1. rhombohedral Ru$_2$PtAg in No. 160, (11-20)-oriented surface, d$_{slab}$ = 4.1 Å: r2SCAN nearest-neighbor distance averaged over all atoms 2.573 angstrom, slab thickness d between the centres of the outermost atoms 2.915 angstrom, minimum interatomic distance 2.387 angstrom
2. tetragonal Cs$_2$AlHF$_4$ in No. 123: SevenNet-l3i5 (machine-learned potential) Debye temperature from elastic wave velocities 231.0 K
3. monoclinic In$_2$GeSiO$_7$ in No. 8, Ti$_\text{In}$ center, 1/6 substitution: r2SCAN ΔE$_{sub}$ -3.0 eV
4. Ta3Nb3Pt2 in R32, (10-10) surface, 6.3 Å film: PET-OMAD-S (machine-learned potential) surface formation energy 2.7 J m-2
5. monoclinic In$_5$GaP$_4$Sb$_2$ in No. 6, Sn$_\text{In}$ center (site 1 of 5), 1/10 substitution: PET-OMat-S (machine-learned potential) ΔE$_{sub}$ 0.6 eV
6. tetragonal BaMgPt$_2$Zn in No. 119, Ir$_\text{Pt}$ center, 1/10 substitution: r2SCAN+SOC electronic DOS in a window of about ±0.4 eV centered on the Fermi energy 0.354 states/eV per atom
7. BaAg2SnS2Se2 in C2: PET-OMat-S+D3(BJ) (machine-learned potential) formation energy from the elements -0.8 eV atom⁻¹
8. Sr2ScSbO6 in I4/m, La substituting for Sr, 1 in 8: HSE06 calculated largest E$_g$ near the Fermi energy 5.269 eV, calculated energy gap between occupied and unoccupied states 0.000 eV